First-principles data

| compound | method | field required for a hole-initiated impact ionization coefficient of 10⁴/cm [MV/cm] |
|---|---|---|
| Al₃InAs₄ (thickness 1.15 um, dopant conc. 1E+15 cm-3) | PBE bands matched to HSE06, with golden-rule ionisation and PBE phonon scattering in an energy-diffusion equation | 0.545 |